DFT results

Compound	Space group	System	Functional	Remark	Result
Sc5Se4S	I4/m	-	DFT (LDA)	-	density of states within about 0.2 eV of the Fermi level 0.478 states/eV per atom
MgNi2Ga	P4/mmm	(110) surface plane, slab thickness = 8.3 Å	DFT (r2SCAN)	doubtful	density of states within about 0.2 eV of the Fermi level 0.462 states/eV per atom
tungsten diphosphide	Cmc2_1	-	DFT-PBEsol	-	density of states within about 0.2 eV of the Fermi level 0.182 states/eV per atom
ZrAgAl	P-6m2	(11-20) surface plane, slab thickness = 11.2 Å	r2SCAN+rVV10+SOC	-	density of states within about 0.2 eV of the Fermi level 0.811 states/eV per atom
Co3Pt3Ni2	Immm	-	DFT (r2SCAN)	-	density of states within about 0.2 eV of the Fermi level 0.888 states/eV per atom; spin polarisation near the Fermi level -75.22 %; largest spin moment on one atom 2.088 μB
Ti4CoSn	P4/mcc	(101) surface plane, slab thickness = 6.0 Å	DFT (r2SCAN)	-	density of states within about 0.2 eV of the Fermi level 1.454 states/eV per atom
La2PtSn2	C2/m	(010) surface plane, slab thickness = 9.3 Å	DFT (r2SCAN)	-	density of states within about 0.2 eV of the Fermi level 0.838 states/eV per atom
Hf4AuZnN2	P-6m2	(11-20) surface plane, slab thickness = 4.8 Å	hybrid DFT (HSE06)	-	density of states within about 0.2 eV of the Fermi level 0.502 states/eV per atom